Calculated properties

Task: estimate the HSE06 result for Ti3WAl2C2 [P3m1].
Answer: electronic DOS in a window of about ±0.4 eV centered on the Fermi energy 0.285 states/eV per atom

Q: What does HSE06 give for HfTiGe [I4/mmm] (remark: doubtful: it includes the strain energy of another functional's geometry)?
A: The formation energy from the elements is -0.7 eV atom⁻¹.

Q: What does PET-OMAD-S (machine-learned potential) give for a (11-20)-oriented La3P2 surface [R-3m] (d_slab = 8.3 Å)?
A: The γ_surf is 0.8 J/m2.

Task: estimate the r2SCAN result for a (100)-oriented HfTi2Si2 surface [P4/mbm] (d_slab = 10.3 Å).
Answer: vacuum work function 3.9 eV